1. OsAl in No. 221, Co dissolved, rich limits set by the pure elements or spontaneous vacancies, ignoring other compounds: r2SCAN (remark: this method missed its lab check; this route is in doubt) Q (V_Os mechanism, equilibrium, Os-rich, from the most stable site) 4.18 eV, equilibrium Ea for Al-vacancy-assisted diffusion from the ground-state site, Os-rich 6.81 eV, equilibrium Ea for Os-vacancy-assisted diffusion from the ground-state site, Al-rich 3.29 eV, Q (V_Al mechanism, equilibrium, Al-rich, from the most stable site) 9.47 eV